Computed values

1. cubic NaLi7I8 (#225): r2SCAN shear modulus 13 GPa, Young's modulus (Y) 32 GPa
2. triclinic YScZrO5 (#1): r2SCAN cell volume per atom 12.6 Å^3/atom